DFT results

GGA-PBEsol run on HgGeBi2 (space group P3m1), using the HgSiBi2 cell parameters finished: average nearest-neighbour interatomic distance = 2.758 Å, ⟨d_NN⟩ (Ge site, 4-fold coordination) = 2.795 Å
LDA run on InBN2 (space group P3m1) (remark: doubtful) finished: static dielectric constant = 21.6
RPBE run on PtPdBr8 (space group Imm2) (remark: without LO-TO splitting) finished: maximum zone-center phonon frequency (no LO-TO splitting) = 221 cm^-1
PET-MAD-S 1.6 (machine-learned potential) run on ZnIn2 (space group I4/mcm), uniaxial strain ε = +0.8% along [001] finished: energy relative to the unstrained structure = 0.096 meV atom⁻¹, tension-positive uniaxial stress = 0.176 GPa